Relaxed structures from a DFT study of interstitial O in Bi3SbTe6 (R-3m)

They can include metastable forms and reference structures, such as a clean host or a free molecule. Learned potentials proposed many of the starting structures, and made any amorphous part.

A periodic cell (Bi18OSb6Te36, charge +1, atomic moments summing to 0.6 μB), relaxed in r2SCAN+rVV10 with forces of up to 0.33 eV/Å left:
61
Lattice="-4.3691 -2.5225 -10.4233 8.7383 5.045 -10.4233 0 -15.1351 0" pbc="T T T"
Sb 4.376 -7.589 -18.851
Bi 4.267 -0.008 -18.801
Te 2.076 -13.881 -17.09
Te 4.35 -10.009 -17.091
Te 2.278 -6.33 -17.118
Te 4.338 -2.527 -17.017
Te 4.339 -12.584 -14.274
Te -0.019 -12.696 -14.182
Te 2.217 -8.774 -14.176
Te 6.455 -8.785 -14.186
Te 4.328 -5.1 -14.179
Te 0.051 -5.001 -14.154
Te 2.098 -1.237 -14.18
Te 6.566 -1.24 -14.24
Sb -0.013 -15.124 -12.469
Bi -2.211 -11.357 -12.479
Bi 6.535 -11.352 -12.49
Bi 2.179 -11.329 -12.476
Sb 4.353 -7.554 -12.455
Bi 6.556 -3.783 -12.525
Bi 4.362 0.036 -12.533
Bi -0.01 -7.559 -12.437
Bi -2.191 -3.773 -12.431
Bi 2.219 -3.746 -12.387
Te -2.322 -6.372 -10.489
Te 6.56 -6.305 -10.452
Te 8.703 -2.548 -10.453
Te 6.494 1.266 -10.466
Te -2.193 -13.898 -10.435
Te 2.169 -13.855 -10.444
Te -0.03 -10.1 -10.428
Te 4.339 -10.054 -10.444
Te 8.708 -10.094 -10.43
Te 2.122 -6.25 -10.352
Te 4.396 -2.49 -10.431
Te 0.001 -2.586 -10.348
Bi -0.013 -12.653 -8.375
Sb 4.34 -12.577 -8.436
Bi -2.238 -8.877 -8.363
Bi 2.153 -8.827 -8.373
Bi 6.512 -8.804 -8.378
Sb -0.216 -5.123 -8.365
Bi 4.45 -5.054 -8.423
Bi -2.204 -1.277 -8.364
Bi 2.234 -1.178 -8.379
Bi 6.573 -1.238 -8.401
O 0.857 -4.243 -6.915
Te -2.261 -11.415 -6.658
Te 2.228 -11.387 -6.675
Te -0.072 -7.597 -6.657
Te -2.311 -3.829 -6.666
Te 4.399 0.138 -6.691
Te 4.339 -7.544 -6.624
Te 0 -0.03 -6.606
Te 2.622 -3.541 -6.416
Te -0.013 -10.098 -3.848
Te -0.007 -2.612 -3.751
Te 2.234 1.278 -3.758
Te 2.088 -6.251 -3.746
Bi 0.002 -12.609 -2.071
Sb -0.027 -5.043 -2.021

A periodic cell (Bi18OSb6Te36, charge +1, atomic moments summing to 0.6 μB), relaxed in r2SCAN+rVV10 with forces of up to 0.23 eV/Å left:
61
Lattice="-4.3691 -2.5225 -10.4233 8.7383 5.045 -10.4233 0 -15.1351 0" pbc="T T T"
Sb 4.366 -7.594 -18.8
Bi 4.38 -0.042 -18.8
Te 4.393 -10.035 -17.085
Te 2.21 -6.357 -17.132
Te 4.262 -2.577 -17.111
Te 2.203 -13.794 -17.045
Te -0.06 -5.075 -14.337
Te 0.003 -12.692 -14.171
Te 2.232 -8.84 -14.191
Te 6.511 -8.825 -14.189
Te 4.349 -5.172 -14.235
Te 2.09 -1.187 -14.153
Te 6.593 -1.23 -14.202
Te 4.374 2.521 -14.236
Bi 2.125 -3.858 -12.589
Bi 6.562 -3.827 -12.576
Bi -2.176 -11.379 -12.536
Bi 2.201 -11.375 -12.464
Bi -0.015 -7.593 -12.514
Sb 4.357 -7.594 -12.456
Bi -2.212 -3.815 -12.542
Bi 6.563 3.775 -12.488
Sb 0.011 -15.122 -12.359
Bi 4.431 0.038 -12.425
Te 4.314 -2.624 -10.578
Te 2.165 -6.32 -10.481
Te 6.54 -6.291 -10.454
Te -0.032 -2.577 -10.485
Te -2.195 -13.871 -10.397
Te -0.032 -10.096 -10.444
Te 4.376 -10.13 -10.39
Te -2.207 -6.331 -10.447
Te -4.359 -2.522 -10.433
Te 8.674 -2.536 -10.434
Te 2.185 1.23 -10.429
Te 6.543 1.246 -10.44
Bi 6.467 -1.39 -8.561
Bi 2.195 -1.42 -8.548
Bi 0.001 -12.666 -8.381
Bi -2.235 -8.849 -8.395
Bi 2.177 -8.825 -8.427
Bi 6.557 -8.792 -8.415
Sb -0.035 -5.107 -8.385
Bi 4.345 -5.124 -8.385
Bi -2.152 -1.26 -8.384
Sb 4.423 -12.52 -8.147
O 4.227 -0.855 -7.719
Te -2.235 -11.391 -6.668
Te 2.217 -11.328 -6.65
Te -0.028 -7.539 -6.682
Te 2.107 -3.877 -6.698
Te -2.136 -3.84 -6.667
Te 4.356 -7.594 -6.613
Te 0.088 -0.048 -6.648
Te 4.62 0.348 -6.142
Te -0.001 -10.128 -3.876
Te 2.222 -13.849 -3.753
Te 2.1 -6.306 -3.792
Te -0.041 -2.623 -3.808
Bi -0.022 -12.62 -2.042
Sb -0.017 -5.054 -2.033

A periodic cell (Bi18OSb6Te36), relaxed in r2SCAN+rVV10 with forces of up to 0.19 eV/Å left:
61
Lattice="-4.3691 -2.5225 -10.4233 8.7383 5.045 -10.4233 0 -15.1351 0" pbc="T T T"
Sb 4.427 -7.501 -18.843
Bi 4.325 -0.011 -18.82
O 3.029 -10.517 -17.103
Te 2.256 -6.348 -17.115
Te 4.344 -2.527 -17.058
Te 2.068 1.174 -17.117
Te 4.788 -9.758 -16.895
Te 4.361 -12.582 -14.271
Te -0.02 -5.029 -14.278
Te -0.034 -12.68 -14.248
Te 2.252 -8.789 -14.193
Te 4.362 -5.122 -14.2
Te 2.12 -1.231 -14.225
Te 6.596 -1.237 -14.197
Te 6.554 -8.744 -14.064
Sb 0 -15.127 -12.503
Bi 2.162 -11.351 -12.525
Bi -2.2 -11.334 -12.532
Bi 6.534 -11.348 -12.454
Bi 0 -7.537 -12.508
Bi -2.2 -3.766 -12.496
Bi 2.174 -3.784 -12.52
Bi 6.55 -3.797 -12.487
Bi 4.367 0.023 -12.507
Sb 4.359 -7.553 -12.405
Te 2.161 -13.885 -10.471
Te -0.046 -10.078 -10.486
Te 4.282 -10.114 -10.486
Te -2.205 -6.278 -10.462
Te -0.004 -2.521 -10.479
Te 4.355 -2.524 -10.455
Te -2.145 -13.836 -10.44
Te 8.709 -10.059 -10.409
Te 2.159 -6.294 -10.443
Te 6.56 -6.311 -10.392
Te 6.531 1.26 -10.439
Bi 0.01 -12.605 -8.429
Bi 6.346 -8.884 -8.375
Bi -2.229 -8.788 -8.434
Bi 2.096 -8.82 -8.408
Bi 4.341 -5.068 -8.392
Sb -0.045 -5.026 -8.422
Bi -2.145 -1.253 -8.439
Bi 2.154 -1.272 -8.426
Bi 6.54 -1.28 -8.408
Sb 4.329 2.477 -8.411
Te 2.22 -11.383 -6.689
Te -2.212 -11.322 -6.705
Te -0.054 -7.476 -6.694
Te -2.15 -3.789 -6.697
Te 2.104 -3.802 -6.695
Te 4.342 0.04 -6.695
Te 0.004 -15.117 -6.649
Te 4.206 -7.58 -6.639
Te 2.21 -13.833 -3.776
Te -0.021 -10.088 -3.833
Te 2.1 -6.249 -3.792
Te -0.029 -2.561 -3.782
Bi 0.049 -12.557 -1.989
Sb -0.01 -5.021 -2.049
Te -0.014 -7.535 -0.054

A periodic cell (Bi18OSb6Te36, charge -1, atomic moments summing to 0.6 μB), relaxed in r2SCAN+rVV10 with forces of up to 0.26 eV/Å left:
61
Lattice="-4.3691 -2.5225 -10.4233 8.7383 5.045 -10.4233 0 -15.1351 0" pbc="T T T"
Te 4.375 2.502 -20.804
Sb 4.362 -7.592 -18.857
Bi 4.403 -0.023 -18.797
Te 4.39 -10.045 -17.083
Te 2.26 -6.334 -17.103
Te 2.153 1.242 -17.089
Te 4.342 -2.528 -16.983
Te 0.001 -12.567 -14.216
Te 4.39 -12.579 -14.241
Te 6.564 -8.828 -14.191
Te 2.275 -8.748 -14.193
Te 4.425 -5.068 -14.195
Te 0.019 -5.02 -14.249
Te 2.144 -1.162 -14.219
Te 6.599 -1.216 -14.148
Sb 0.034 -15.094 -12.477
Bi -2.159 -11.323 -12.452
Bi 2.194 -11.3 -12.474
Bi 0.035 -7.522 -12.482
Sb 4.412 -7.516 -12.475
Bi 2.219 -3.743 -12.504
Bi 4.391 0.061 -12.48
Bi 6.53 -11.329 -12.431
Bi -2.144 -3.804 -12.444
Bi 6.607 -3.752 -12.404
Te 2.299 -6.267 -10.57
Te 0.051 -2.349 -10.557
Te -2.168 -13.887 -10.401
Te 2.201 -13.814 -10.437
Te -4.321 -10.073 -10.363
Te -0.003 -10.052 -10.399
Te 4.33 -10.016 -10.401
Te -2.164 -6.327 -10.434
Te 6.577 -6.311 -10.42
Te 4.371 -2.483 -10.423
Te 6.584 1.26 -10.434
Sb 0.116 -4.977 -8.58
Bi 0.029 -12.624 -8.407
Sb 4.385 -12.582 -8.436
Bi 6.514 -8.817 -8.357
Bi 4.383 -5.027 -8.408
Bi 6.571 -1.253 -8.377
Bi 2.188 -1.216 -8.384
Bi -2.159 -1.287 -8.346
Bi 2.048 -8.683 -8.249
Bi -2.135 -8.864 -8.134
O 0.477 -6.799 -7.848
Te -2.253 -11.473 -6.65
Te 2.301 -11.367 -6.746
Te -2.013 -3.934 -6.707
Te 2.147 -3.774 -6.717
Te 4.385 0.1 -6.677
Te 4.357 -7.512 -6.6
Te 0.013 0.005 -6.599
Te -0.053 -8.01 -6.072
Te -0.019 -10.117 -3.78
Te 2.137 -6.261 -3.758
Te -0.001 -2.581 -3.726
Te 2.265 1.293 -3.743
Bi 0.039 -12.681 -2
Sb 0.031 -5.008 -2.004

A periodic cell (Bi18OSb6Te36, charge +1, atomic moments summing to 0.6 μB), relaxed in r2SCAN+rVV10 with forces of up to 0.28 eV/Å left:
61
Lattice="-4.3691 -2.5225 -10.4233 8.7383 5.045 -10.4233 0 -15.1351 0" pbc="T T T"
Te 4.379 -12.574 -20.819
Sb 4.403 -7.569 -18.907
Bi 4.368 0.019 -18.8
Te 2.144 -13.876 -17.071
Te 4.352 -9.973 -17.067
Te 2.251 -6.347 -17.137
Te 4.38 -2.505 -17.015
Te -0.041 -5.351 -14.843
Te 0.004 -12.641 -14.191
Te 4.409 -12.578 -14.241
Te 2.262 -8.842 -14.191
Te 6.489 -8.774 -14.186
Te 2.129 -1.197 -14.155
Te 6.622 -1.194 -14.175
Te 4.254 -5.072 -14.15
O -0.021 -4.204 -13.173
Bi -0.01 -7.598 -12.676
Sb 0.027 -15.055 -12.497
Bi 6.59 -11.325 -12.463
Sb 4.37 -7.515 -12.461
Bi 6.518 -3.78 -12.48
Bi 4.398 0.072 -12.483
Bi -2.212 -11.361 -12.449
Bi 2.222 -11.35 -12.433
Bi 2.104 -3.651 -12.279
Bi -2.112 -3.632 -12.272
Te -0.005 -10.042 -10.482
Te 6.54 -6.301 -10.457
Te -2.187 -13.874 -10.401
Te 2.202 -13.855 -10.379
Te 4.394 -10.086 -10.421
Te -2.158 -6.275 -10.429
Te 2.145 -6.295 -10.45
Te 4.333 -2.483 -10.42
Te 8.707 -2.527 -10.435
Te 6.564 1.284 -10.427
Te 0.023 -2.415 -10.287
Sb -0.059 -5.059 -8.467
Bi 4.323 -5.059 -8.457
Bi -0.001 -12.596 -8.381
Sb 4.368 -12.578 -8.401
Bi -2.216 -8.822 -8.39
Bi 2.164 -8.812 -8.391
Bi -2.208 -16.361 -8.275
Bi 6.507 -8.801 -8.324
Bi 2.201 -1.195 -8.281
Bi 6.574 -1.227 -8.324
Te -2.275 -11.362 -6.694
Te 2.25 -11.351 -6.674
Te -0.021 -7.491 -6.701
Te -2.112 -3.819 -6.652
Te 2.129 -3.837 -6.67
Te -0.001 -15.082 -6.561
Te 4.334 -7.541 -6.62
Te 4.406 0.109 -6.603
Te -0.035 -10.061 -3.832
Te 2.074 -6.342 -3.786
Te 2.263 -13.808 -3.736
Te 0.126 -2.541 -3.702
Bi -0.002 -12.559 -2.086
Sb 0.009 -4.998 -2.031

A periodic cell (Bi18OSb6Te36, charge -2), relaxed in r2SCAN+rVV10 with forces of up to 0.18 eV/Å left:
61
Lattice="-4.3691 -2.5225 -10.4233 8.7383 5.045 -10.4233 0 -15.1351 0" pbc="T T T"
Sb 4.361 -7.491 -18.871
Bi 4.33 0.294 -18.575
O 4.328 2.498 -18.017
Te 2.256 -6.303 -17.122
Te 4.369 -9.745 -17.006
Te 4.354 -2.493 -17.027
Te 1.863 1.073 -16.93
Te 6.51 -8.789 -14.253
Te 0.066 -5.067 -14.297
Te 4.327 2.498 -14.259
Te -0.014 -12.656 -14.142
Te 2.207 -8.8 -14.134
Te 4.363 -5.126 -14.146
Te 2.143 -1.252 -14.146
Te 6.589 -1.255 -14.134
Bi -2.158 -3.759 -12.556
Bi 6.556 3.785 -12.551
Sb 4.393 -7.583 -12.462
Bi -2.197 -11.377 -12.432
Bi 2.23 -11.334 -12.42
Bi -0.037 -7.522 -12.433
Bi 2.155 -3.779 -12.43
Bi 6.574 -3.837 -12.431
Sb 0.005 0.001 -12.446
Bi 4.409 0.031 -12.42
Te -2.206 -13.918 -10.441
Te -0.01 -10.077 -10.423
Te 4.436 -10.114 -10.413
Te 6.61 -6.361 -10.434
Te 2.246 -6.344 -10.449
Te -2.204 -6.226 -10.436
Te -0.051 -2.519 -10.435
Te 4.375 -2.535 -10.425
Te 2.146 1.237 -10.428
Te 6.566 1.332 -10.411
Bi -0.075 -12.668 -8.388
Bi 2.246 -8.85 -8.385
Bi -2.22 -8.739 -8.392
Sb 0.062 -5.087 -8.441
Bi 4.426 -5.121 -8.391
Bi 2.1 -1.297 -8.386
Bi 6.564 -1.197 -8.383
Sb 4.277 2.47 -8.393
Bi 6.792 -9.012 -8.15
Bi -2.5 -1.442 -8.208
Te 2.17 -11.387 -6.679
Te -2.241 -11.309 -6.701
Te 0.04 -7.505 -6.699
Te 2.193 -3.85 -6.699
Te 4.332 0.008 -6.677
Te 4.385 -7.596 -6.6
Te -1.891 -3.953 -6.578
Te -0.047 -0.027 -6.618
Te 0.01 -10.023 -3.871
Te 2.282 -13.815 -3.828
Te 0.014 -2.582 -3.83
Te 2.111 -6.271 -3.725
Bi 0.032 -12.6 -2.131
Sb -0.001 -5.015 -2.038
Te 0.029 -15.113 -0.294
Te -0.004 -7.492 -0.025

A periodic cell (Bi18OSb6Te36), relaxed in r2SCAN+rVV10 with forces of up to 0.21 eV/Å left:
61
Lattice="-4.3691 -2.5225 -10.4233 8.7383 5.045 -10.4233 0 -15.1351 0" pbc="T T T"
Sb 4.351 -7.595 -18.88
Bi 4.303 -0.017 -18.814
Te 2.031 -13.959 -17.143
Te 4.341 -10.032 -17.115
Te 2.264 -6.407 -17.094
Te 4.372 -2.503 -17.009
Te 4.363 -12.597 -14.252
Te -0.064 -12.653 -14.204
Te 2.206 -8.776 -14.186
Te 6.458 -8.769 -14.208
Te 0.008 -5.042 -14.205
Te 4.352 -5.014 -14.221
Te 2.141 -1.186 -14.166
Te 6.594 -1.171 -14.161
Sb -0.017 -15.093 -12.48
Bi -2.246 -11.356 -12.469
Bi 2.182 -11.364 -12.512
Sb 4.361 -7.532 -12.489
Bi -2.163 -3.735 -12.469
Bi 2.204 -3.727 -12.45
Bi 6.531 -3.743 -12.494
Bi 6.524 -11.332 -12.45
Bi -0.031 -7.663 -12.39
Bi 4.355 0.063 -12.438
Te 4.343 -9.94 -10.552
Te -2.21 -13.868 -10.456
Te 2.075 -13.85 -10.531
Te -0.042 -10.083 -10.447
Te 8.724 -10.064 -10.42
Te -2.212 -6.287 -10.445
Te 2.16 -6.269 -10.425
Te 6.536 -6.287 -10.434
Te 4.362 -2.483 -10.384
Te 8.67 -2.495 -10.372
Te 0.055 -2.447 -10.369
Te 6.517 1.3 -10.416
Sb 4.25 -12.537 -8.548
Bi -2.244 -8.816 -8.386
Bi 2.133 -8.794 -8.367
Bi 6.497 -8.825 -8.407
Bi 4.318 -5.068 -8.41
Sb -0.048 -5.031 -8.434
Bi -2.199 -1.272 -8.379
Bi -0.045 -12.658 -8.332
Bi 2.259 -1.212 -8.258
Bi 6.522 -1.34 -8.206
O 3.936 0.753 -7.808
Te -2.268 -11.373 -6.679
Te 2.19 -11.352 -6.692
Te -0.033 -7.466 -6.681
Te -2.16 -3.802 -6.682
Te 2.057 -3.844 -6.713
Te -0.026 -15.13 -6.576
Te 4.327 -7.565 -6.623
Te 4.371 -0.446 -6.144
Te 2.198 -13.829 -3.803
Te -0.042 -10.061 -3.826
Te 2.082 -6.262 -3.728
Te 0.003 -2.561 -3.731
Bi -0.023 -12.58 -2.076
Sb -0.019 -4.988 -1.994

A periodic cell (Bi18OSb6Te36, charge +2), relaxed in r2SCAN+rVV10 with forces of up to 0.17 eV/Å left:
61
Lattice="-4.3691 -2.5225 -10.4233 8.7383 5.045 -10.4233 0 -15.1351 0" pbc="T T T"
Te 4.352 -12.606 -20.815
Sb 4.356 -7.592 -18.851
Bi 4.312 -0.021 -18.771
Te 1.959 -13.992 -17.133
Te 4.338 -10.034 -17.077
Te 2.253 -6.401 -17.107
Te 4.383 -2.546 -16.973
Te 4.368 2.513 -14.258
Te -0.054 -12.662 -14.196
Te 2.202 -8.754 -14.2
Te 6.469 -8.791 -14.202
Te -0.012 -5.025 -14.224
Te 4.359 -5.041 -14.246
Te 2.141 -1.2 -14.199
Te 6.611 -1.209 -14.191
Sb -0.006 -15.081 -12.478
Bi 2.169 -11.361 -12.526
Sb 4.358 -7.523 -12.539
Bi 6.546 -3.757 -12.507
Bi 2.189 -3.733 -12.461
Bi 4.346 0.023 -12.481
Bi -2.238 -11.358 -12.448
Bi 6.525 -11.343 -12.443
Bi -0.016 -7.612 -12.413
Bi -2.167 -3.761 -12.45
Te -2.177 -13.903 -10.455
Te 2.135 -13.831 -10.526
Te 4.336 -9.912 -10.53
Te -0.022 -10.074 -10.449
Te -2.253 -6.294 -10.419
Te 2.146 -6.252 -10.443
Te 6.543 -6.316 -10.414
Te 0.073 -2.452 -10.353
Te 4.382 -2.511 -10.413
Te 8.698 -2.544 -10.382
Te 6.456 1.313 -10.366
Sb 4.256 -12.441 -8.598
Bi -2.206 -16.402 -8.357
Bi -0.049 -12.647 -8.356
Bi -2.218 -8.827 -8.375
Bi 2.127 -8.752 -8.365
Bi 6.504 -8.791 -8.363
Bi 4.315 -5.057 -8.406
Sb -0.056 -5.045 -8.43
Bi 2.196 -1.267 -8.303
Bi 6.544 -1.33 -8.24
O 3.846 0.883 -7.826
Te -2.252 -11.386 -6.669
Te 2.206 -11.317 -6.73
Te -0.038 -7.475 -6.662
Te 2.044 -3.857 -6.701
Te -2.163 -3.817 -6.665
Te -0.008 -15.132 -6.593
Te 4.319 -7.538 -6.599
Te 4.406 -0.32 -6.263
Te 2.245 -13.828 -3.759
Te -0.014 -10.1 -3.831
Te 2.052 -6.248 -3.699
Te 0.01 -2.592 -3.687
Bi -0.027 -12.598 -2.067
Sb -0.03 -5.034 -1.973

A periodic cell (Bi36OSb12Te72, charge -1, atomic moments summing to 0.6 μB), relaxed in r2SCAN+rVV10 with forces of up to 0.19 eV/Å left:
121
Lattice="-4.3691 -12.6126 10.4233 -13.1074 2.5225 10.4233 -13.1074 -2.5225 -10.4233" pbc="T T T"
Te -15.359 -3.819 -6.685
Te -17.468 -2.588 -3.755
Te -8.735 -2.595 -3.751
Te -13.101 -2.523 -3.811
Te -15.353 -6.247 -3.749
Bi -19.686 -1.29 -2.052
Bi -15.329 -8.809 -2.031
Sb -8.743 -5.061 -2.016
Sb -17.501 -5.037 -2.017
Bi -13.125 -5.035 -2.04
Bi -15.283 -1.292 -2.04
Bi -10.938 -1.275 -2.04
Bi -6.549 -1.278 -2.047
Te -15.279 -11.336 -0.031
Te -13.097 -7.576 0.001
Te -21.848 -7.535 0.039
Te -17.514 -7.543 0.042
Te -19.665 -3.787 -0.032
Te -15.3 -3.797 0.018
Te -10.924 -3.788 0.011
Te -6.553 -3.784 0.007
Te -17.482 -0.039 0.026
Te -13.112 -0.017 0.009
Te -8.742 -0.005 0.005
Te -4.376 -0.005 -0.007
Sb -21.934 -2.496 1.814
Bi -19.675 -13.863 2.035
Bi -15.29 -13.866 2.02
Bi -21.858 -10.095 2.034
Sb -17.453 -10.099 1.993
Bi -13.103 -10.11 2.047
Bi -15.308 -6.302 2.045
Bi -10.908 -6.299 2.049
Bi -6.561 -6.302 2.048
Bi -26.217 -2.518 2.032
Sb -13.121 -2.526 2.028
Bi -8.735 -2.534 2.047
Sb -4.363 -2.526 2.018
Bi -17.51 -2.547 2.056
Bi -23.874 -6.188 2.241
Bi -19.695 -6.331 2.264
O -22.188 -4.345 2.489
Te -17.482 -12.565 3.729
Te -24.143 -8.884 3.711
Te -15.36 -8.882 3.747
Te -4.369 -4.986 3.746
Te -19.828 -1.418 3.717
Te -23.978 -1.301 3.696
Te -21.856 -12.611 3.812
Te -13.125 -12.637 3.811
Te -19.573 -8.949 3.764
Te -10.879 -8.874 3.755
Te -6.624 -8.869 3.754
Te -8.742 -5.051 3.821
Te -26.207 -5.002 3.843
Te -13.117 -4.996 3.757
Te -15.268 -1.319 3.765
Te -10.997 -1.304 3.752
Te -6.506 -1.301 3.756
Te -17.461 -5.074 3.866
Te -21.79 -5.488 4.337
Te -21.802 -7.582 6.598
Te -13.088 -7.551 6.63
Te -26.225 -7.52 6.633
Te -4.385 -7.533 6.619
Te -13.124 -0.058 6.627
Te -17.485 -0.012 6.593
Te -8.734 0.003 6.587
Te -24.066 -11.309 6.673
Te -19.611 -11.336 6.694
Te -15.344 -11.32 6.673
Te -10.859 -11.316 6.674
Te -6.607 -11.308 6.66
Te -17.437 -7.623 6.707
Te -8.73 -7.618 6.686
Te -19.68 -3.753 6.702
Te -15.257 -3.767 6.652
Te -10.974 -3.755 6.661
Te -23.971 -3.741 6.684
Te -6.489 -3.744 6.679
Bi -10.937 1.259 8.334
Bi -21.862 -10.15 8.429
Sb -26.227 -10.066 8.366
Sb -17.486 -10.095 8.406
Bi -13.117 -10.079 8.378
Sb -8.74 -10.093 8.401
Bi -4.37 -10.067 8.36
Bi -24.046 -6.327 8.367
Bi -19.648 -6.324 8.406
Bi -15.236 -6.282 8.428
Bi -10.918 -6.293 8.414
Bi -6.56 -6.295 8.412
Bi -17.464 -2.515 8.386
Sb -13.117 -2.516 8.37
Bi -8.751 -2.505 8.385
Bi -15.314 1.248 8.357
Te -26.232 -12.457 10.274
Te -11.006 -1.227 10.287
Te -4.383 -12.599 10.396
Te -24.028 -8.846 10.44
Te -19.66 -8.848 10.444
Te -15.314 -8.844 10.412
Te -10.926 -8.831 10.428
Te -6.56 -8.83 10.422
Te -21.842 -5.056 10.434
Te -17.461 -5.04 10.444
Te -15.293 -1.254 10.413
Te -13.046 -4.989 10.456
Sb -21.853 -7.58 12.441
Sb -13.117 -7.546 12.428
Bi -24.062 -11.392 12.479
Bi -19.655 -11.355 12.48
Bi -15.302 -11.343 12.474
Bi -10.911 -11.344 12.473
Bi -17.479 -7.576 12.477
Bi -15.24 -3.76 12.473
Te -21.878 -10.054 14.173
Te -13.12 -10.02 14.168
Te -15.243 -6.322 14.173
Te -17.489 -10.096 14.25
Te -15.226 -8.734 17.056

A periodic cell (Bi36OSb12Te72, charge -2), relaxed in r2SCAN+rVV10:
121
Lattice="-4.3691 -12.6126 10.4233 -13.1074 2.5225 10.4233 -13.1074 -2.5225 -10.4233" pbc="T T T"
Te -15.347 -3.819 -6.701
Te -10.929 -3.502 -6.481
Te -13.151 -2.489 -3.765
Te -15.369 -6.235 -3.728
Te -17.499 -2.583 -3.695
Te -8.715 -2.576 -3.712
Bi -15.296 -8.832 -2.122
Sb -8.742 -5.063 -2.007
Bi -13.136 -5.039 -2.044
Bi -19.701 -1.287 -2.011
Bi -15.314 -1.264 -2.002
Bi -10.935 -1.265 -2.028
Bi -6.521 -1.27 -2.022
Sb -17.546 -5.02 -1.943
Te -15.278 -11.311 -0.019
Te -17.443 -7.574 -0.029
Te -13.097 -7.557 -0.021
Te -19.708 -3.81 -0.014
Te -15.296 -3.777 0.008
Te -10.923 -3.775 -0.003
Te -6.554 -3.783 -0.008
Te -26.177 -0.03 0.02
Te -21.886 -0.022 -0.005
Te -17.508 -0.015 0.034
Te -13.108 0.001 0.01
Bi -19.645 -13.896 2.025
Bi -15.284 -13.794 1.996
Bi -21.866 -10.063 2.017
Sb -17.478 -10.083 1.985
Bi -13.095 -10.089 2.023
Bi -19.595 -6.333 1.99
Bi -15.291 -6.288 2.019
Bi -10.914 -6.292 2.011
Bi -6.58 -6.296 2.013
Sb -13.121 -2.508 1.991
Bi -8.724 -2.524 2.021
Sb -4.31 -2.517 2.001
Bi -17.567 -2.53 2.066
Bi -24.043 -6.016 2.264
Bi -25.978 -2.667 2.274
Sb -22.265 -2.761 2.399
O -24.016 -3.769 2.766
Te -17.48 -12.507 3.715
Te -24.098 -8.856 3.713
Te -19.589 -8.881 3.705
Te -15.353 -8.857 3.715
Te -10.857 -8.852 3.72
Te -6.612 -8.861 3.714
Te -13.111 -4.974 3.718
Te -4.385 -4.982 3.704
Te -15.253 -1.312 3.712
Te -10.98 -1.288 3.716
Te -6.472 -1.296 3.708
Te -21.829 -12.596 3.769
Te -13.109 -12.573 3.795
Te -17.464 -5.069 3.784
Te -8.73 -5.037 3.782
Te -19.701 -1.283 3.797
Te -26.444 -5.175 3.944
Te -21.613 -5.191 3.938
Te -21.863 -7.631 6.641
Te -13.106 -7.565 6.63
Te -4.385 -7.582 6.636
Te -15.297 -3.783 6.64
Te -10.989 -3.779 6.631
Te -13.132 -0.061 6.636
Te -8.721 0.01 6.577
Te -24.104 -11.346 6.725
Te -19.617 -11.325 6.708
Te -15.357 -11.312 6.698
Te -10.852 -11.314 6.699
Te -6.598 -11.317 6.707
Te -26.201 -7.677 6.691
Te -17.468 -7.646 6.703
Te -8.727 -7.633 6.698
Te -6.44 -3.761 6.67
Te -23.972 -3.75 6.674
Te -19.696 -3.73 6.723
Te -17.446 0.012 6.653
Bi -8.752 -2.514 8.326
Bi -10.92 1.239 8.331
Bi -21.868 -10.109 8.411
Sb -17.48 -10.078 8.418
Bi -13.107 -10.068 8.385
Sb -8.72 -10.083 8.416
Bi -4.354 -10.109 8.422
Bi -24.048 -6.341 8.372
Bi -19.678 -6.323 8.362
Bi -15.249 -6.268 8.403
Bi -10.925 -6.294 8.397
Bi -6.56 -6.286 8.415
Bi -17.411 -2.497 8.421
Sb -13.078 -2.511 8.367
Bi -15.277 1.247 8.41
Sb -26.229 -10.168 8.484
Te -10.964 -1.292 10.126
Te -13.104 -12.606 10.42
Te -8.718 -12.605 10.425
Te -24.032 -8.832 10.431
Te -19.673 -8.839 10.42
Te -15.298 -8.831 10.406
Te -10.922 -8.821 10.411
Te -6.551 -8.825 10.416
Te -17.506 -5.062 10.392
Te -21.856 -5.046 10.407
Te -13.079 -5.003 10.414
Te -8.763 -5.008 10.416
Te -15.224 -1.255 10.432
Bi -15.288 -11.328 12.449
Sb -21.854 -7.581 12.42
Bi -17.482 -7.589 12.44
Sb -13.075 -7.514 12.418
Bi -15.327 -3.801 12.426
Bi -24.083 -11.42 12.496
Bi -19.664 -11.351 12.46
Bi -10.895 -11.331 12.466
Te -21.862 -10.018 14.139
Te -13.101 -9.995 14.133
Te -15.247 -6.351 14.126
Te -17.474 -10.082 14.209
Te -15.221 -8.749 17.101
